First-principles data

According to PBEsol on r2SCAN geometries, Hf on Ta's site in amorphous Ta50Si20N30 (mean over sites) (remark: not checked against measurements; a learned potential made the glass) has an energy of substitution with Hf and Ta chemical potentials taken from the bulk elements of -0.71 eV.
According to harmonic transition-state theory on rev-vdW-DF2, Rh(CH2CHCH2)(CO)2* → Rh(CH2CHCH2)(CO)* + CO* on C2H5-precovered (4.0 nm⁻²) Al/Rh-terminated RhAl(110) (in-plane cell area 1.01 nm²) (remark: this method missed its lab check on clean surfaces' barriers; may be too fast, as any rise to the separated fragments isn't counted) has a log10 of the reactive sticking probability at 300 °C, assuming no blocking by the layer of 0.0.
At the LAK on r2SCAN geometries level, an In atom (bonded to 6 O; 3.87 Å from the defect) at interstitial H (charge -1; as H on metal; nearest metals Zn at 1.6 Å, Zn at 1.8 Å, Zn at 3.0 Å, Zn at 3.6 Å and Ga at 3.7 Å) in a-InGaZnO (In:Ga:Zn = 3:1:2) (remark: such values missed their lab check, which had only other elements; a learned potential made the glass; usually not the lowest form at this charge; includes a lasting rearrangement of the glass) shows a ¹¹⁵In quadrupolar coupling constant C_Q of 175 MHz.
According to r2SCAN with a full core hole, an O atom (neighbours Ga at 1.94 Å (which has 4 O), Zn at 2.06 Å (4 O), In at 2.20 Å (5 O), In at 2.40 Å (5 O); 2.63 Å from the defect) at an O vacancy (charge +2; the missing O was bonded to 3 In; nearest metals In at 2.2 Å, In at 2.5 Å, In at 3.1 Å, Ga at 3.5 Å and In at 3.5 Å) in a-InGaZnO (In:Ga:Zn = 3:1:1) (convolved with a 1 eV broadening function, energies calibrated on the observed peak of ZnO) (remark: not checked against measurements; a learned potential made the glass) has an O K-edge absorption cross section at the 1st of 2 peaks of 1.03 Mb and an oxygen K-edge photoabsorption cross section at peak 2 of 2 of 0.67 Mb.
At the r2SCAN with semicore states level, an O atom (bonded to 1 In and 3 Zn at 1.93 to 2.16 Å) (the lower in coupling of 2 such) in a-InGaZnO (In:Ga:Zn = 5:1:6) (melt-quench model no. 6, without defects) (remark: such values missed their lab check; a learned potential made the glass) shows an oxygen-17 quadrupolar coupling C_Q of 1.63 MHz.
At the PBEsol ΔSCF on r2SCAN+rVV10 geometries level, a Si atom (in a molecule with no bond to the surface; bonded to N and 3 C) of intact adsorbed SiMe3(NEt2) on amorphous Al2O3 surface at a coverage of 7.2 OH per nm² (coverage 0.90 × 10¹⁴ cm⁻²) (remark: its lab check passed, but had no case like this; one small patch, and a learned potential made the glass; the surface is metastable, as it has a lower form) shows a BE(Si 2p3/2) relative to E_vac of the surface prior to adsorption (single-line experimental calibration) of 105.61 eV.
At the ωB97M-V//r2SCAN+rVV10 level, the reaction SiH2Cl2(g) + Cl* → H* + SiHCl3(g) (exchange with a surface group; the two bonds swap partners) at a surface Ge atom on chlorine-passivated germanium (001) surface with 2×1 periodicity (A = 2.56 nm² per surface cell) (remark: not checked against measurements) shows an adsorption energy before reaction, E(adsorbed) − E(separated) of -0.29 eV, a reaction energy ΔE, separated reactants → separated products of -0.35 eV, a ΔE_rxn from the separated reactants to the adsorbed products, prior to desorption of -0.62 eV and an E_des of the gaseous product of 0.26 eV.
According to HSE06-D3(BJ)//r2SCAN+rVV10, the reaction O-H* + Ti(NMe2)4 → O-Ti(NMe2)3* + HNMe2 (first ligand exchange) on Si(111), with one OH on each top Si atom (in-plane supercell area of 1.15 nm²) (remark: its k-points omit Γ, so the gap may be too wide) has a calculated E_gap (thin slab, incl. surface states, before reaction) of 1.74 eV, a vacuum-referenced highest occupied level of the unreacted slab of -4.92 eV, a pre-reaction slab LUMO (vs. vacuum) of -3.18 eV, a calculated thin-slab band gap including surface states after the reaction and removal of any gaseous product of 1.74 eV, a slab HOMO energy vs. vacuum after reaction (any gas-phase product removed) of -4.55 eV and an E_LUMO of the reacted slab vs. vacuum (any gas-phase product removed) of -2.81 eV.
According to HSE06 on r2SCAN geometries, the Al vacancy at the As core of the 30° Shockley partial in AlAs (F-43m) (Burgers vector 1/6⟨112⟩, line along ⟨110⟩, glide plane (111), core structure: glide set, with its core atoms paired along the line, one defect per 16.1 Å of line) (remark: the same calculation in r2SCAN missed its lab check in Si; includes the potential of a charged line, which depends on the cell) has a defect–dislocation interaction energy, attraction counted as positive, Fermi energy 0.68 eV above the valence band edge of 1.48 eV and a defect–dislocation interaction energy, attraction counted as positive, Fermi energy 1.34 eV above the valence band edge of 1.30 eV.
At the optB88-vdW on rev-vdW-DF2 geometries level, an ordered monolayer of the thiol C11H24OS (R-SH → RS* + ½ H2, R = 11-hydroxyundecyl) on clean Rh(111) single-crystal surface (coverage 5.36 molecules nm⁻², 1 per surface cell) (remark: not checked against measurements) shows an energy of reaction per attached molecule starting from the unfunctionalised substrate and the gas (negative if downhill) of -3.06 eV.
At the r2SCAN on HSE06 geometries level, a B-on-Si substitution complexed with a B-on-C substitution in beta-silicon carbide (3C polytype, charge -1, spin 1/2, about C3v symmetry, nucleus: Si with 4 C at 1.88 to 1.89 Å, 4.79 Å from the atom with the most spin, mean of 3 alike) shows a net unpaired spin inside the atomic Voronoi polyhedron of 0.003 electrons.
According to HSE06, a W-on-Hf substitution complexed with a La-on-Zr substitution in ordered Hf0.5Zr0.5O2 (Pc) (polar orthorhombic phase, alternating Hf/Zr (001) layers, charge state -2, S = 3/2, approximately C1 symmetry) has a sum of Hf atomic spin populations of 0.05 electrons, a sum of La atomic spin populations of 0.01 electrons, a sum of O atomic spin populations of 0.66 electrons, a sum of W atomic spin populations of 2.15 electrons and a sum of Zr atomic spin populations of 0.13 electrons.